Calculated properties

Task: estimate the r2SCAN result for TaMo2 in No. 69.
Answer: formation energy -0.09 eV/atom

Task: estimate the r2SCAN result for Hf2Zr3Ti in No. 187.
Answer: formation energy 0.05 eV/atom

Task: estimate the HSE06 result for In4GeS4 in No. 205.
Answer: formation energy -0.58 eV/atom

Task: estimate the r2SCAN result for Sr4Ca11VO16 in No. 139.
Answer: formation energy -3.03 eV/atom